Computed values

Q: What does DD-PBE0 on HSE06 geometries give for Ca on Zr's site next to Cl on O's site in monoclinic ZrO2 [P21/c] (charge 0, spin 1/2, on the O site with 3 Zr at a mean 2.09 Å, about C1 symmetry, nucleus: Zr with 7 O at 2.06 to 2.24 Å, 2.22 Å from the atom with the most spin) (remark: this charge is never the stable one; the isotropic part lacks core polarization)?
A: The Zr-91 spin-dipolar hyperfine constant A_dip (A∥ = A_iso + 2A_dip) is -0.84 MHz.